Calculated properties

Crystal & Space group & System & Theory & Remark & E$_{surf}$ [J m-2] \\
\hline
Ba3MnSb2O6 & P-3m1 & (10-10) surface, 5.0 Å film & r²SCAN & - & 0.71 \\
HfZr3VN5 & I4mm & (110) surface, 9.0 Å film & MACE-MPA-0 (machine-learned potential) & not the ground state & 1.24 \\
IrRh2 & I41/amd & (001) surface, 22.8 Å film & r²SCAN & - & 3.01 \\
Rh$_4$MgSe$_8$(001) slab & F-43m, #216 & slab thickness = 10.4 Å & PET-MAD-S 1.6 (machine-learned potential) & - & 0.39 \\
V$_5$TaC$_6$(010) slab & C2/m, #12 & slab thickness = 13.3 Å & PET-OMAD-S (machine-learned potential) & - & 3.22 \\
Ag2CuAl2 & R3m & (11-20) surface, 4.3 Å film & GGA-PBEsol & - & 1.26 \\
AgCaSr(110) slab & C2/m, #12 & slab thickness = 4.0 Å & HISS & doubtful: it includes the strain energy of another functional's geometry & 0.58 \\
CrLaAs$_2$(11-20) slab & R-3m, #166 & slab thickness = 8.0 Å & HSEsol & doubtful: it includes the strain energy of another functional's geometry & 1.22 \\
Ni$_2$Pd$_4$Ge$_2$Si(010) slab & Amm2, #38 & slab thickness = 16.3 Å & LDA & doubtful: it includes the strain energy of another functional's geometry & 1.93 \\
InAlPSb & P21/m & (001) surface, 9.7 Å film & HSE12+SOC & doubtful: it includes the strain energy of another functional's geometry & 0.30 \\
YAlC & Cmcm & (110) surface, 6.5 Å film & PET-OMAD-S (machine-learned potential) & - & 1.95 \\
La$_2$MgN$_2$(110) slab & I4/mmm, #139 & slab thickness = 10.6 Å & MS0 & doubtful: it includes the strain energy of another functional's geometry & 0.66 \\
Pt4AgCu5 & P4/mmm & (101) surface, 8.1 Å film & HSE06 & doubtful: it includes the strain energy of another functional's geometry & 1.65 \\
Cu$_2$ScMg(110) slab & Fm-3m, #225 & slab thickness = 6.7 Å & r2SCAN+D3(BJ) & - & 1.64 \\
FeIr3Ga2 & P4/mmm & (101) surface, 8.5 Å film & PET-OMat-S (machine-learned potential) & - & 2.10 \\
AuNi(001) slab & P4/nmm, #129 & slab thickness = 13.9 Å & GGA-PBEsol & - & 1.16 \\